Simulation summary

Y4Mg3 [P6/mmm]; r2SCAN meta-GGA; net magnetic moment μ: 0.00 μB/atom